First-principles data

gaseous Co(C6H12N3S2)3 (C6H12N3S2 has SMILES CN(C)C(=S)N=C([S-])N(C)C), from the crystal with space group Pca21, 4 formula units per primitive cell by rev-vdW-DF2 -> harmonic wavenumber of the lowest-frequency vibrational mode 9 cm^-1